Calculated properties

Ru(0001), with a quarter layer of O in hcp hollows (2×2), surface Ru atom (bonded to O and 9 Ru, and to C of the adsorbate; 1.1 Å below the adsorbate-free surface's top heavy atom) beside the adsorbed product of the step RuCp2 → C10H9Ru* + H* (RuCp2 dissociates at a C-H bond of a ring), coverage 0.99 per nm² / PBEsol ΔSCF on r2SCAN+rVV10 geometries (remark: its lab check passed, but had no case like this; the product may have lower forms) / Ru 3d5/2 XPS peak position on a Fermi-referenced binding-energy scale calibrated with one measured line: 280.16 eV / ruthenium 3d5/2 core-electron binding energy shift (ΔCEBE) from the same level in the substrate: 0.17 eV